Simulation summary

Formula	Symmetry	Case	Method	Remark	Result
amorphous mixed oxide of indium, gallium and zinc in the atomic proportions 3:1:2	-	O atom (bonded to 2 In and 1 Ga; to 2 In, 1 Ga and 1 Zn without the defect; 2.55 Å from the defect) at an O vacancy holding two H (charge 0; as two H on metals; the missing O was bonded to 2 In, 1 Ga and 1 Zn; nearest metals In at 2.1 Å, In at 2.1 Å, Ga at 2.3 Å, Zn at 2.8 Å and Ga at 3.3 Å)	HSE06 on r2SCAN geometries	such values missed their lab check; a learned potential made the glass; includes a lasting rearrangement of the glass	¹⁷O C_Q -2.78 MHz
surface reaction BHN(C(CH3)(NCH3))(CH3)(ads) → Me-amd(ads) + BH(ads) on Ir(111)	-	Me-amd: N,N'-dimethylacetamidinate	harmonic transition-state theory on optB88-vdW//rev-vdW-DF2	the same calculation in rev-vdW-DF2 missed its lab check on barriers	log10 of the rate constant of the forward reaction in s⁻¹ at 200 °C 9.5; log10 of the rate constant of the forward reaction in s⁻¹ at 300 °C 10.4; log10 of the rate constant of the forward reaction in s⁻¹ at 400 °C 11.1; log₁₀(k_−1/s⁻¹), reverse step, per site with θ = 1 for each reacting adsorbate, T = 300 °C 8.4
polar orthorhombic (Pca21) ZrO2 with Ce on 12.5% of the cation sites	-	stress-free, one quasi-random Zr28Ce4O64 cell, uniform polarization reversal with oxygen crossing the cation planes, through Pbcm	r2SCAN	the same calculation in r2SCAN+rVV10 missed its lab check; real films switch at far lower fields	theoretical intrinsic coercivity from the steepest slope of the polarization-reversal path, forward 13.5 MV/cm; homogeneous-switching coercive field from the path's steepest slope, backward 13.4 MV/cm
CaGeO3 with the defect pyrochlore structure	-	stress-free	r2SCAN+rVV10	not checked against measurements; the defect-pyrochlore cell's phonons weren't tested	total energy referenced to the perovskite polymorph 1399.6 meV per formula unit
tetragonal (P4mm) PbTiO3(001) sandwiched between short-circuited Pt(001) electrodes	-	17 cation planes thick, ending in TiO2, fcc Pt strained to fit the film, abrupt single-domain model, with Zr in place of all the outermost cations at its top interface, polarized toward the top interface, at the interface that the polarization points away from	r2SCAN+rVV10	not checked against measurements	interlayer spacing between the last cation layer of the film and the first electrode layer 2.39 angstrom; rumpling of the electrode's first atomic plane 0.00 angstrom; total Bader charge in the interface-side half of the electrode slab 1.85 e/nm²; average atoms-in-molecules (AIM) charge q(O) of the film's outermost oxygen -1.08 e; maximum protrusion of film oxygen beyond the film's outermost cations 0.33 angstrom
Ru(CH2C(CH)CH2)(ads) on Ru(10-15)	-	-	rev-vdW-DF2	this method missed its lab check	formation energy, ΔE_form, using solid Ru, CH4 gas and H2 gas as references 2.83 eV
cubic IrAl	Pm-3m, cubic	substrate-free layer, 1.06 nm thick, parallel to the (110) plane, 5 atomic layers, with 7.9 Cl atoms/nm² adsorbed in an ordered layer on the top face, 300 K, current along [001]	PBEsol + non-self-consistent spin-orbit coupling on rescaled r2SCAN geometries	not checked against measurements; the adsorbed atoms are so close that they probably repel and overlap	width-normalized ballistic conductance 9.00 G₀/nm; ballistic conductance per unit cross-sectional area 0.660 ×10¹⁵ S/m²; ballistic conductance per unit area relative to bulk 2.02; σ/σ_bulk (same constant τ) 1.86; ballistic conductance normalised by that of the bare film for the same transport direction 0.885
the reaction Si2H6* → 2 SiH3* on Si-terminated hexagonal MoSi2(10-11)	-	-	harmonic transition-state theory on rev-vdW-DF2	this method missed its lab check on barriers; the saddle is mainly another motion than the bond's breaking	log10 of the rate constant of the forward reaction in s⁻¹ at 200 °C 3.4; log10 of the rate constant of the forward reaction in s⁻¹ at 300 °C 4.8; log10 of the rate constant of the forward reaction in s⁻¹ at 400 °C 5.8; log₁₀(k_−1/s⁻¹), reverse step, per site with θ = 1 for each reacting adsorbate, T = 300 °C -4.9; log10 of the reactive sticking probability at 300 °C -6.9
α-cristobalite SiO2(101) with 4.9 single silanols per nm²	-	ordered monolayer of the aminosilane C12H29NSi (O-H* + R-SiMe2(NMe2) → O-SiMe2R* + HNMe2, R = octyl), 2.45 molecules per nm², 2 per cell	rev-vdW-DF2	this kind of calculation missed its lab check; such changes were mostly too negative	work function shift ΔΦ on coating (vacuum-level step, excluding band bending) -0.76 eV
single adatom of Cu on Co(0001) with one quarter of its top-layer sites taken by Pt	-	-	RPBE	the same calculation in r2SCAN+rVV10 missed its lab check on metal adatoms; the added element's arrangement is assumed	ΔE_ads from the free atom (negative = exothermic) -2.468 eV
HCHO adsorbed on the Ni/Si-terminated NiSi(111) surface	-	-	rev-vdW-DF2	-	shortest adsorbate-to-substrate C–Si bond distance 1.95 angstrom; shortest adsorbate-to-substrate O–Si bond distance 1.69 angstrom; maximum C-H bond length within the adsorbate 1.11 angstrom; C-O bond length of the adsorbed species 1.43 angstrom
hydroxylated monoclinic ZrO2(001), with 7.5 bridging OH per nm²	-	reaction O-H* + HfCp(NMe2)3 → O-Hf(C5H5)(NMe2)2* + HNMe2 (first ligand exchange), 1.07 nm² cell	RPBE//r2SCAN+rVV10	not checked against measurements; a ligand has slipped in that state	reactant adsorption energy (negative if bound) 2.18 eV